- PdPt5Ge3 (Amm2, no. 38), (010) face, 17.3 Å slab: PBE WF 5.03 eV
- NiAs2 (Fm-3m, no. 225), (311) face, 8.8 Å slab: PBE WF 4.54 eV
- TiRuO4 (P-42_1m, no. 113), (100) face, 4.7 Å slab: r²SCAN+SOC WF 6.42 eV
- HfTiC2 (R-3m, no. 166), (10-10) face, 5.5 Å slab: PBEsol WF 4.01 eV
- Sn2RhVTe6, sheet: optB88-vdW WF 5.05 eV
- HfNbO4 (I-4m2, no. 119), (100) face, 7.9 Å slab: PBEsol WF 3.03 eV
- L12-ordered Au3Ag, (111) face, 4.7 Å slab: r²SCAN (remark: doubtful) WF 5.21 eV
- HfZrS2Te2, sheet: PBEsol (remark: doubtful) WF 4.60 eV